Computed values

Compound	Case	Functional	Phonon thermal conductivity along the c axis at 300 K from r2SCAN Boltzmann transport calculations [W/(m K)]	expt.
YAP (AlO3Y)	temperature: 300	r2SCAN	11.88	thermal conductivity 11 W/(m K) (orthorhombic, single crystal, 300 K, undoped)